Calculations on CaTlInBr4 [Cm] with DFT-LDA yield a formation energy from the elements of -1.58 eV per atom.
With SevenNet-0 (machine-learned potential), we obtain for Rb3K3OS2 [Fmm2] a formation energy from the elements of -0.94 eV per atom.
Calculations on HgZnTe2 [Cm] with DFT (PBEsol) yield a formation energy from the elements of -0.26 eV per atom.
Calculations on IrV$_2$C [R-3m] with r²SCAN+SOC yield a formation energy from the elements of -0.63 eV per atom.
With hybrid DFT (HSE06), we obtain for RuMo$_2$V$_3$ [P4/mmm] (remark: doubtful: it includes the strain energy of another functional's geometry) a formation energy from the elements of -0.30 eV per atom.
Calculations on AlPS2TeSe [P1] (1 + 1 superlattice) with DFT (PBEsol) yield a formation energy from the elements of -0.37 eV per atom.
With r²SCAN+D3(BJ)-ATM, we obtain for BaBiBO4 [C2/m] a formation energy from the elements of -2.41 eV per atom.
Calculations on In$_2$CuPd$_3$ [P4/mmm] with DFT (PBEsol) yield a formation energy from the elements of -0.41 eV per atom.